## AlN3Sc2 (Pmmm)
GGA-PBEsol results
Debye temperature from elastic wave velocities: 946.8 K